compound & system & functional & remark & result \\
\hline
NH$_2$/H-terminated AlN(10-10) (one NH$_2$ on each surface Al, one H on each surface N) & band of the symmetric C-H stretch of CH3 bonded to N (one mode per cell) at the reacting site after the step N-H* + Hf(NEtMe)4 → N-Hf(NEtMe)3* + HNEtMe, 0.9 nm² per periodic cell & r2SCAN+rVV10 & not checked against measurements; noisy force constants; the product may have lower forms & absolute IR intensity A per cell (E-field perpendicular to the surface) 10 km/mol \\
clean Si(001)-2×1 & band of the scissor of PH2 bonded to Si (one mode per cell) at the reacting site after the step PH3(g) → PH2* + H* (at the two atoms of one dimer (bare Si and bare Si)), 2.4 nm² cell & PBEsol & not checked against measurements; the product may have lower forms; rough, from few k-points & infrared intensity per cell, sum of the two in-plane polarizations 32 km/mol \\
amorphous SiO2 with 4.1 OH per nm² & band of the bend of OH bonded to Si (the highest in wavenumber of 4 such; one mode per cell) at the reacting site before the step O-H* + HfCl4 → O-HfCl3* + HCl, 1.5 nm² cell & r2SCAN+rVV10 & not checked against measurements; one small patch, and a learned potential made the glass & absolute IR intensity A per cell (E-field perpendicular to the surface) 8.0 km/mol \\
Ge(100)-2×1 saturated with one OH and one H per dimer (OH groups aligned on one side of the row) & band of the antisymmetric C-H stretch of CH3 bonded to Si (6 modes per cell) at the reacting site after the step O-H* + SiMe3(NMe2) → O-SiMe3* + HNMe2, 1.3 nm² per periodic cell & r2SCAN+rVV10 & not checked against measurements; this method's intensities are noisy on Si and Ge, and weak ones by twofold or more; the product may have lower forms & absolute IR intensity A per cell (E-field perpendicular to the surface) 24 km/mol \\
hydroxylated monoclinic ZrO2(-111), with 2.3 terminal OH, 2.3 bridging OH and 2.3 H2O per nm² & band of the O-H stretch of hydrogen-bonded OH bonded to two Zr (3 modes per cell), 1.3 nm² cell & rev-vdW-DF2 & not checked against measurements & absolute IR intensity A per cell (E-field perpendicular to the surface) 42 km/mol \\
β-Si$_3$N$_4$(0001) with 6.0 NH$_2$/nm² and 6.0 NH/nm² & band of the symmetric C-H stretch of CH3 bonded to Si (2 modes per cell) at the reacting site after the step N-H* + SiMe2(NMe2)2 → N-SiMe2(NMe2)* + HNMe2, 1.5 nm² per periodic cell & rev-vdW-DF2 & not checked against measurements; the product may have lower forms & absolute IR intensity A per cell (E-field perpendicular to the surface) 5.3 km/mol \\
(001)-oriented Si$_{0.25}$Ge$_{0.75}$ (2×1 surface, H-capped apart from the active site) & band of the symmetric Si-H stretch of SiH3 bonded to Si (2 modes per cell) at the reacting site after the step Si2H6(g) → SiH3* + SiH3* (at the two atoms of one dimer (bare Si and bare Si)), 2.5 nm² per periodic cell & rev-vdW-DF2 & not checked against measurements; the product may have lower forms & absolute IR intensity A per cell (E-field perpendicular to the surface) 37 km/mol \\
OH-covered monoclinic HfO$_2$(-111) (2.3 terminal OH nm⁻², 2.3 bridging OH nm⁻²) & band of the bend of OH bonded to two Hf (the 2nd highest in wavenumber of 5 such; one mode per cell) at the reacting site before the step O-H* + O-HfCl3* → (O)2HfCl2* + HCl (earlier: HfCl4 binds at O-H and loses Cl as HCl), 1.3 nm² per periodic cell & rev-vdW-DF2 & not checked against measurements & absolute IR intensity A per cell (E-field perpendicular to the surface) 14 km/mol \\